{"compound": "Ta_4 cluster adsorbed on Ir(111)", "system": "minimum-energy surface-parallel geometry", "method": "r2SCAN+rVV10", "shortest Ta-Ta internuclear distance in the cluster [angstrom]": 2.65, "shortest distance to a surface Ir atom [angstrom]": 2.38, "net atomic charge summed over the cluster, Bader method [e]": 3.75, "total Hirshfeld spin moment of the cluster [μB]": 0.8, "E_adh (vs. isolated cluster at its as-adsorbed geometry, positive if bound) [eV]": 23.23}
{"compound": "cyclo[CCCH2CH2CCHCH2CH]* + O* → cyclo[CCCH2CH2CCCH2CH]* + OH* on Rh(211)", "method": "harmonic transition-state theory on optB88-vdW//rev-vdW-DF2", "remark": "the same calculation in rev-vdW-DF2 missed its lab check on barriers", "200 °C forward rate constant per site at unit coverages, log10(k/s⁻¹)": -0.8, "300 °C forward rate constant per site at unit coverages, log10(k/s⁻¹)": 1.6, "400 °C forward rate constant per site at unit coverages, log10(k/s⁻¹)": 3.3, "log10 of the reverse rate constant in s⁻¹ at 300 °C, per site at unit coverages": -4.6}
{"compound": "bilayer of GaSe-type In2SSe (Se-In-In-S from the bottom) on InSe with its upper layer shifted 1/6 of the cell's long diagonal from AbbA AccA stacking", "system": "sites lettered from the bottom, anions in capitals, strained to a common lattice, AbbA BaaB is at 1/3", "method": "r2SCAN+rVV10", "remark": "not checked against measurements", "energy relative to AbbA BaaB stacking [meV per unit cell]": 51.15, "interlayer spacing d (between the facing atomic planes) [angstrom]": 3.557, "ΔV (top vacuum − bottom vacuum) [mV]": -175.1}
{"compound": "gas-phase ion-pair formation e⁻ + SnMe3Ph → SnMe3⁺ + Ph⁻ + e⁻", "method": "ωB97M-V//ωB97X-D3(BJ)", "remark": "not checked against measurements", "thermochemical onset at 0 K [eV]": 8.61}
{"compound": "short-circuited metal-ferroelectric-metal capacitor of P4mm PbTiO3(001) with SrO-terminated SrRuO3(001) as the metal", "system": "17 cation planes thick, ending in TiO2, cubic perovskite SrRuO3 strained to fit the film, abrupt single-domain model, with Zr in place of all the outermost cations at its top interface, polarized away from the top interface, at the interface that the polarization points away from", "method": "r2SCAN+rVV10", "remark": "not checked against measurements", "interface distance d from the film's terminal cations to the electrode's first atomic layer [angstrom]": 2.36, "buckling of the interfacial electrode plane [angstrom]": 0.27, "areal charge density σ of the nearer electrode half from Bader analysis [e/nm²]": 2.75, "average net Bader charge of the outermost O in the film [e]": -1.35, "largest outward offset of the film's O from its terminal cation layer [angstrom]": 0.50}
{"compound": "[TaO(OH)3(H2O)2] (solvent: water)", "system": "distorted octahedron, spin multiplicity 1", "method": "ωB97M-V/SMD//B3LYP-D4 with no outer waters", "HOMO energy [eV]": -10.552, "lowest virtual orbital energy ε_L (possibly a diffuse state) [eV]": 0.612, "solvation free energy (continuum model) [kJ mol⁻¹]": -246.6, "electric dipole moment (μ) [D]": 18.75}
{"compound": "In-Zn-O in the amorphous phase (In:Zn at. ratio 1:1)", "system": "O atom (bonded to 3 In and 1 Zn at 2.01 to 2.38 Å), quenched, defect-free, sample ID 2", "method": "r2SCAN with semicore states", "remark": "such values missed their lab check; a learned potential made the glass", "¹⁷O quadrupolar coupling constant C_Q [MHz]": -3.92}
{"compound": "shorted metal-ferroelectric-metal structure of Pca2_1 ZrO2(001) with Ta-terminated TaC(111) as top and bottom electrodes", "system": "abrupt monodomain MFM stack, ferroelectric of 8 cation layers, rs-TaC strained to its lattice, P with respect to cubic fluorite", "method": "PBEsol on r2SCAN+rVV10 geometries", "remark": "the same calculation in r2SCAN+rVV10 missed its lab check; includes any change in the interface's bonding", "change in electron Schottky barrier height on polarization reversal (P away from minus toward the electrode) [eV]": -0.53}
{"compound": "low-density a-InGaZnO4 model with ρ = 5.53 g·cm⁻³", "system": "O atom (bonded to 3 In and 1 Ga at 1.84 to 2.35 Å), quenched, defect-free, sample ID 3", "method": "r2SCAN with semicore states", "remark": "such values missed their lab check; a learned potential made the glass", "¹⁷O quadrupolar coupling constant C_Q [MHz]": -3.53}
{"compound": "octafluorocyclobutane adsorbed on α-cristobalite SiO2(101) with 4.9 Si-CH3 per nm²", "system": "non-dissociative adsorption, θ = 0.61 nm⁻²", "method": "ωB97M-V//r2SCAN+rVV10", "remark": "not checked against measurements", "electronic adsorption energy ΔE_ads, exothermic negative [eV]": -0.33}
{"compound": "restructured fluorinated (-111)-oriented monoclinic ZrO2 surface with F, after exchanging 1.5 × 10¹⁴ O atoms/cm² for 2 F apiece", "system": "reaction O(surface) + F2(g) → 2 F(surface) + 1/2 O2(g), 1.33 nm^2 surface supercell", "method": "HSE06//r2SCAN+rVV10", "remark": "not checked against measurements; a rebuilt layer, which a real surface needn't reach", "cumulative average reaction energy up to this coverage, starting from zero [eV]": -4.47}
{"compound": "amorphous Ta2O5 with 4.7 OH per nm²", "system": "reaction O-H* + Ru(EtCp)2 → O-Ru(EtCp)* + EtCpH (Ru(EtCp)2 = bis(ethylcyclopentadienyl)ruthenium) at a full inhibitor layer of butanethiol (bound by BuSH + OH* → C4H9S* + H2O; 3.1 per nm²), 1.27 nm² cell, gas at 10 Pa", "method": "transition-state theory on rev-vdW-DF2//r2SCAN+rVV10", "remark": "not checked against measurements; from a constrained structure, not a true saddle; one patch of a glass that a learned potential made; the separated products may be too high; the slab has a lower form; with estimated vibrations", "lg(r_net / s⁻¹) per site, competing pathways excluded, T = 150 °C": -12.3, "lg(r_net / s⁻¹) per site, competing pathways excluded, T = 250 °C": -10.3, "lg(r_net / s⁻¹) per site, competing pathways excluded, T = 350 °C": -8.9}
{"compound": "reaction Mo((CH3)3CN)2(NH)* → Mo((CH3)3CN)2N* + H* on Mo/N-terminated β-Mo2N(001)", "method": "harmonic transition-state theory on RPBE//rev-vdW-DF2", "remark": "the program warned about an electronic state", "log10(k_1/s⁻¹), forward step, T = 200 °C": 2.0, "log10(k_1/s⁻¹), forward step, T = 300 °C": 4.0, "log10(k_1/s⁻¹), forward step, T = 400 °C": 5.4, "log10 of the reverse rate constant in s⁻¹ at 300 °C, per site at unit coverages": 5.0}
{"compound": "clean TiN (100) facet", "system": "acetylacetone (enol) adsorbed, simulation cell cross-section 1.16 nm²", "method": "r2SCAN+rVV10", "adsorption-induced dipole moment per cell, positive if its positive end points away from the surface [e Å]": -0.27, "adsorption-induced work function change [eV]": 0.39, "zero-point energy correction to the adsorption energy [eV]": 0.01, "entropy change on adsorption (harmonic approximation, 250 °C, 1 bar) [J/(mol K)]": -225}
{"compound": "the gas-phase reaction GaH2(OEt) → GaH2 + OEt", "method": "a collision-limit estimate on ωB97M(2)//PBE0-D3(BJ)", "remark": "not checked against measurements", "upper-limit estimate of log10(k_∞ / s⁻¹) at T = 200 °C": -25.5, "upper-limit estimate of log10(k_∞ / s⁻¹) at T = 300 °C": -17.8, "upper-limit estimate of log10(k_∞ / s⁻¹) at T = 400 °C": -12.4}
{"compound": "amorphous indium gallium zinc oxide with an atomic ratio of In:Ga:Zn = 2:1:2", "system": "H on metal at interstitial H (charge -1)", "method": "LAK on r2SCAN geometries", "remark": "such values missed their lab check, which had only other elements; a learned potential made the glass; some sites aren't minima in HSE06; some sites include a lasting rearrangement of the glass; most sites probably have a lower form", "absolute ²H quadrupole coupling constant C_Q, averaged over 16 sites [MHz]": 0.058, "unsigned quadrupolar coupling C_Q of the ²H nucleus, lowest value among 16 sites [MHz]": 0.037, "unsigned quadrupolar coupling C_Q of the ²H nucleus, greatest value among 16 sites [MHz]": 0.080, "²H C_Q magnitude std. dev. (1σ, 16 sites) [MHz]": 0.015, "size of the quadrupole coupling C_Q of ²H (mean over the 3 sites where it's bonded to 2 In) [MHz]": 0.050, "size of the quadrupole coupling C_Q of ²H (mean over the 5 sites where it's bonded to 1 In and 1 Zn) [MHz]": 0.055}
{"compound": "OH-covered wurtzite CoO(0001) (5.7 bridging OH/nm²) as a model for the native oxide on Co", "system": "bis(ethylcyclopentadienyl)ruthenium adsorbed on a full inhibitor layer of acetylacetone (enol) (bound by Hacac + OH* → C5H7O2* + H2O; 2.8 per nm²), less one molecule per cell,, lateral cell area 1.40 nm², under 10 Pa of gas", "method": "transition-state theory on optB88-vdW//r2SCAN+rVV10", "remark": "not checked against measurements; this method nearly closes the oxide's gap; with estimated vibrations", "log10 of the equilibrium fractional coverage by the intact molecule at 250 °C, ignoring reactions": -5.3}
{"compound": "B3 aluminum phosphide", "system": "hydrogen at an interstitial site, charge +1, defect conc. 1E20 cm-3, w/o free-carrier scattering", "method": "r2SCAN + T-matrix and Boltzmann transport", "remark": "this method missed its lab check on dopants that give free carriers; the defect's scattering is probably a little low; rough, as an atom is too loosely held to be harmonic", "mode-averaged phonon-defect scattering rate at ν = 1 THz [ns⁻¹]": 13, "mode-averaged phonon-defect scattering rate at ν = 1.5 THz [ns⁻¹]": 590, "mode-averaged phonon-defect scattering rate at ν = 2 THz [ns⁻¹]": 160, "mode-averaged phonon-defect scattering rate at ν = 3 THz [ns⁻¹]": 47, "mode-averaged phonon-defect scattering rate at ν = 4 THz [ns⁻¹]": 73, "mode-averaged phonon-defect scattering rate at ν = 6 THz [ns⁻¹]": 65}
{"compound": "(0001) surface of β-Si3N4 bearing 6.0 chlorine atoms and 6.0 NH groups per square nanometer", "system": "reaction Cl* + aniline → NHPh* + HCl, simulation cell cross-section 1.50 nm²", "method": "optB88-vdW//r2SCAN+rVV10", "remark": "r2SCAN+rVV10 missed its lab check on barriers", "transition-state energy relative to the adsorbed state [eV]": 1.69, "ΔE‡ relative to the separated reactants [eV]": 1.18}
{"compound": "gas-phase ion-pair formation e⁻ + ZnEtPh → ZnEt⁺ + Ph⁻ + e⁻", "method": "ωB97M-V//ωB97X-D3(BJ)", "remark": "not checked against measurements", "thermochemical onset at 0 K [eV]": 9.35}
{"compound": "gaseous AlCl2(OSiMe3)", "system": "name: dichloro(trimethylsiloxo)aluminium", "method": "ωB97X-D3(BJ)", "ZPVE [eV]": 3.264}
{"compound": "near-interface Ge dangling bond backed by three Ge, GeO2 on Ge(001)", "system": "1.5 Å into the Ge from interface 2, total charge 0, reaction: Ge• + H2 → Ge-H + H", "method": "LC-ωPBE", "remark": "one path at one site in one model; the released atom ends up bonded, not free; more than one step, with one saddle converged; not checked against measurements", "barrier for the forward reaction [eV]": 1.55}
{"compound": "wurtzite Al0.67Sc0.33N with 6.25% Zn on the cation sublattice compensated by V_N on 2.08% of N sites", "system": "zero pressure, single Al29Sc16Zn3N47 SQS realization, uniform (no nucleation or domain walls) switching through the layered hexagonal structure", "method": "r²SCAN", "remark": "not checked against measurements", "ferroelectric switching energy barrier [meV per formula unit]": 99.4, "E_reversed − E_initial (dopants fixed in place) [meV per formula unit]": 23.9}
{"compound": "the gas-phase dissociative ionization e⁻ + TaH4 → TaH3⁺ + H + 2 e⁻", "method": "r2SCAN-D4//ωB97X-D3(BJ)", "remark": "not checked against measurements", "thermochemical onset at 0 K [eV]": 10.76}